Ti2Mn3Ga (P63/mmc) / DFT-r2SCAN / net moment 0.00 μB/atom
SiTe2Zr6 (No. 189) / DFT-r2SCAN / net moment 0.12 μB/atom